According to LAK with a full core hole on r2SCAN geometries, an O atom (neighbours Ga at 1.88 Å (which has 4 O), Zn at 1.93 Å (4 O), Zn at 2.08 Å (4 O), Zn at 2.11 Å (4 O); 2.5 Å from the defect) at an O vacancy (charge +2; the missing O was bonded to 1 In, 1 Ga and 2 Zn; nearest metals Zn at 2.1 Å, In at 2.2 Å, Zn at 2.3 Å, Ga at 2.6 Å and Ga at 3.6 Å) in amorphous phase of InGaZnO$_{4}$ (3 K/ps quench) (1 eV broadening, energy scale calibrated to ZnO's measured peak) (remark: not checked against measurements; a learned potential made the glass; includes a lasting rearrangement of the glass) has a peak cross-section of the O K-edge absorption (1st of 3 peaks) of 1.06 Mb, a peak cross-section of the O K-edge absorption (2nd of 3 peaks) of 0.96 Mb and a peak cross-section of the O K-edge absorption (3rd of 3 peaks) of 0.58 Mb.